Simulation summary

harmonic transition-state theory on RPBE//rev-vdW-DF2 predicts that the reaction SiH3CH3* → CH3* + SiH3* on Si-terminated Mo3Si(110) precovered with 7.4 Br per nm² (1.35 nm² cell) (remark: the layer rearranges into a higher form than its reference, and a lower one may exist; an adsorbed state may be short-lived) has a log10 of the reverse reaction rate per site in s⁻¹ at unit coverages and 300 °C of 13.1. harmonic transition-state theory on r²SCAN+rVV10//rev-vdW-DF2 predicts that the surface reaction Si2H6* → SiH3SiH2* + H* on silicon-terminated tetragonal MoSi2(112) precovered with 1.8 C6H6/nm² (1.65 nm² cell) (remark: the same calculation in rev-vdW-DF2 missed its lab check on clean surfaces' barriers; an adsorbed state may be short-lived; DFT didn't follow the whole path) has a log10 of the reverse reaction rate per site in s⁻¹ at unit coverages and 300 °C of 2.6. harmonic transition-state theory on rev-vdW-DF2 predicts that the reaction Rh(EtCp)(chd)* + O* → Rh(cyclo[CH2CHCHCHCHCH])(EtCp)* + OH* on Rh(111) (chd: 1,3-cyclohexadiene) (remark: this method missed its lab check on barriers; an adsorbate's ring lies on the surface, and has nearly left its metal) has a log10 of the reverse reaction rate per site in s⁻¹ at unit coverages and 300 °C of -13.3. harmonic transition-state theory on RPBE//rev-vdW-DF2 gives the reaction Si2H6* → 2 SiH3* on Ni/Si-terminated NiSi(111) precovered with 0.6 iPr-dad per nm² (1.54 nm² cell, iPr-dad: 1,4-diisopropyl-1,4-diazabutadiene) a log10 of the reverse reaction rate per site in s⁻¹ at unit coverages and 300 °C of -7.5 and a log10 of the reactive sticking coefficient at 300 °C, neglecting site blocking by the layer of -13.0.